DFT results

PBEsol gives Pt3Ag2 (P-3m1) a bulk resistivity at room temperature of 8.4 uOhm cm.

PBEsol predicts that NbWGe (P-62m) has a bulk resistivity at room temperature of 78.1 uOhm cm.

r²SCAN predicts that ZrNbN2 (Pmma) (lattice parameters set to TaNbN2 values) has a bulk resistivity at room temperature of 22.1 uOhm cm.

PBEsol predicts that Ti6CSb2 (P-62m) (remark: doubtful) has a bulk resistivity at room temperature of 131.3 uOhm cm.

PBEsol predicts that YHfAs (P4/nmm) has a bulk resistivity at room temperature of 35.5 uOhm cm.

PBEsol predicts that AgCu2Al (Ama2) (lattice parameters set to AgCu2Sn values) has a bulk resistivity at room temperature of 10.5 uOhm cm.

PBEsol predicts that MoRh2 (Cmcm) (on the lattice of MoPd2) has a bulk resistivity at room temperature of 28.7 uOhm cm.

r²SCAN predicts that PdWP2 (P63/mmc) has a bulk resistivity at room temperature of 44.9 uOhm cm.

PBEsol gives Sr2Ag3Al (Cm) a bulk resistivity at room temperature of 35.4 uOhm cm.

PBEsol gives Hf4C3N (Pm-3m) a bulk resistivity at room temperature of 13.7 uOhm cm.

r²SCAN predicts that ZrTi3N4 (I4/mmm) has a bulk resistivity at room temperature of 22.4 uOhm cm.

r²SCAN predicts that La2Rh3Ni (R-3m) has a bulk resistivity at room temperature of 31.6 uOhm cm.